Calculated properties

Task: estimate the r²SCAN result for CuPdAsS$_2$ (Cmc2$_1$).
Answer: nearest neighbours (Cu–S) 2.22 Å, nearest neighbours (As–S) 2.26 Å and nearest neighbours (Pd–S) 2.43 Å

Q: What does r2SCAN+rVV10 give for the potassium silver neptunium selenide K$_3$AgNp$_2$Se$_6$ (C2/m)?
A: The nearest neighbours (Np–Se) is 2.84 Å, the nearest neighbours (Ag–Se) is 2.94 Å and the nearest neighbours (K–Se) is 3.21 Å.

Q: What does r²SCAN give for Sr2CaRh4As3 (P-4m2)?
A: The nearest neighbours (Rh–As) is 2.39 Å, the nearest neighbours (Ca–Rh) is 2.74 Å and the nearest neighbours (Sr–Rh) is 3.18 Å.

Q: What does r2SCAN+rVV10 give for the silver copper chloride AgCu$_2$Cl$_6$ (P$\bar{1}$)?
A: The nearest neighbours (Cu–Cl) is 2.27 Å and the nearest neighbours (Ag–Cl) is 2.48 Å.

Q: What does r2SCAN+rVV10 give for Cu$_3$P$_2$Se$_8$ (P$\bar{3}$m1)?
A: The nearest neighbours (P–Se) is 2.13 Å and the nearest neighbours (Cu–Se) is 2.49 Å.

Q: What does r2SCAN+U+rVV10 give for the silver copper manganese chloride Ag$_2$CuMnCl$_6$ (R3)?
A: The nearest neighbours (Cu–Cl) is 2.21 Å, the nearest neighbours (Mn–Cl) is 2.45 Å and the nearest neighbours (Ag–Cl) is 2.49 Å.

Task: estimate the r²SCAN result for Sm$_5$O$_4$(SeO$_3$)$_2$Cl$_3$ (C2/m).
Answer: nearest neighbours (Se–O) 1.66 Å, nearest neighbours (Sm–O) 2.26 Å and nearest neighbours (Sm–Cl) 2.89 Å

Task: estimate the r2SCAN+rVV10 result for RuBr$_3$Cl (Cmcm).
Answer: nearest neighbours (Ru–Cl) 2.27 Å and nearest neighbours (Ru–Br) 2.40 Å

Task: estimate the r²SCAN result for Ni2InSn (Pmm2).
Answer: nearest neighbours (Ni–Ni) 2.57 Å, nearest neighbours (Ni–Sn) 2.58 Å and nearest neighbours (Ni–In) 2.64 Å

Q: What does r2SCAN+rVV10 give for La$_4$PNTe$_2$ (P2/m)?
A: The nearest neighbours (La–N) is 2.71 Å, the nearest neighbours (La–P) is 2.92 Å and the nearest neighbours (La–Te) is 3.19 Å.

Task: estimate the r²SCAN result for intermetallic MnAl$_2$ (I4$_1$/amd).
Answer: nearest neighbours (Al–Al) 2.63 Å and nearest neighbours (Mn–Al) 2.67 Å

Task: estimate the r²SCAN result for the cerium osmium germanide CeOsGe$_3$ (I4mm).
Answer: nearest neighbours (Os–Ge) 2.36 Å and nearest neighbours (Ce–Ge) 3.20 Å

Q: What does r2SCAN+rVV10 give for Sn$_6$PTe$_3$Se$_2$ (C2/m)?
A: The nearest neighbours (Sn–P) is 2.83 Å, the nearest neighbours (Sn–Se) is 2.98 Å and the nearest neighbours (Sn–Te) is 3.08 Å.

Task: estimate the r2SCAN+rVV10 result for the cesium lithium ruthenium bromide Cs$_2$LiRuBr$_6$ (P$\bar{3}$m1).
Answer: nearest neighbours (Ru–Br) 2.53 Å, nearest neighbours (Li–Br) 2.67 Å and nearest neighbours (Cs–Br) 3.73 Å

Task: estimate the r²SCAN result for the barium zinc aluminum germanide Ba$_2$Zn$_3$AlGe$_4$ (P$\bar{4}$m2).
Answer: nearest neighbours (Zn–Ge) 2.60 Å, nearest neighbours (Al–Ge) 2.66 Å and nearest neighbours (Ba–Zn) 3.45 Å

Task: estimate the r²SCAN result for MgNi4Al3 (P4/mmm).
Answer: nearest neighbours (Ni–Al) 2.43 Å and nearest neighbours (Mg–Ni) 2.68 Å

Q: What does r²SCAN give for the iron copper antimonide FeCuSb$_4$ (P2/m)?
A: The nearest neighbours (Fe–Sb) is 2.53 Å and the nearest neighbours (Cu–Sb) is 2.64 Å.

Task: estimate the r²SCAN result for HfZrGeC (P$\bar{6}$m2).
Answer: nearest neighbours (Hf–C) 2.27 Å, nearest neighbours (Zr–C) 2.32 Å, nearest neighbours (Hf–Ge) 2.85 Å and nearest neighbours (Zr–Ge) 2.89 Å

Q: What does r²SCAN give for intermetallic Sc$_3$Fe$_7$Ga$_2$ (R$\bar{3}$m)?
A: The nearest neighbours (Fe–Fe) is 2.45 Å, the nearest neighbours (Fe–Ga) is 2.48 Å, the nearest neighbours (Sc–Fe) is 2.87 Å and the nearest neighbours (Sc–Ga) is 2.91 Å.

Q: What does r2SCAN+rVV10 give for Y$_7$C$_2$NI$_{12}$ (P$\bar{1}$)?
A: The nearest neighbours (C–C) is 1.42 Å, the nearest neighbours (Y–N) is 2.16 Å, the nearest neighbours (Y–C) is 2.21 Å and the nearest neighbours (Y–I) is 2.96 Å.

Q: What does r²SCAN give for VMoPt2 (P4/mmm)?
A: The nearest neighbours (Pt–Pt) is 2.70 Å and the nearest neighbours (V–Mo) is 2.70 Å.

Q: What does r²SCAN give for intermetallic Pd$_3$Ag$_4$Au$_4$ (Amm2)?
A: The nearest neighbours (Au–Au) is 2.76 Å, the nearest neighbours (Ag–Au) is 2.79 Å, the nearest neighbours (Ag–Ag) is 2.81 Å and the nearest neighbours (Pd–Au) is 2.81 Å.

Q: What does r2SCAN+U give for CaFePoO$_6$ (P$\bar{3}$1c)?
A: The nearest neighbours (Fe–O) is 1.95 Å, the nearest neighbours (Po–O) is 2.05 Å and the nearest neighbours (Ca–O) is 2.40 Å.

Task: estimate the r²SCAN result for YRh2Sn (P4/mmm).
Answer: nearest neighbours (Rh–Sn) 2.88 Å and nearest neighbours (Y–Rh) 2.88 Å